DFT (r2SCAN) gives C4NbZr3 (R-3m) a formation energy of -0.9 eV per atom. DFT (r2SCAN) predicts that AsNb2Ni (P21/m) has a formation energy of -0.5 eV per atom. DFT (r2SCAN) predicts that CrO72W5Y36 (P-1) has a formation energy of -3.6 eV per atom. DFT (r2SCAN) gives Ti2V2C3 (C2/m) a formation energy of -0.8 eV per atom.